Simulation summary

compound, symmetry, case, method, result
Ge2LaMgPt, I-4m2, "(001)-oriented surface, terminated by a half-occupied layer of Ge, with MgPt beneath", r2SCAN, work function φ 4.21 eV
GaNO2Zn2, Cmc21, "V(Ga) center, reservoirs: phases into which the host would decompose", r2SCAN with HSE06 band edges, ΔEf(q = +2) with the Fermi energy at the VBM 3.54 eV; ΔEf(q = +1) with the Fermi energy at the VBM 4.49 eV; ΔEf(q = -1) with the Fermi energy at the VBM 8.27 eV; ΔEf(q = -2) with the Fermi energy at the VBM 10.94 eV; ΔEf(q = -3) with the Fermi energy at the VBM 14.35 eV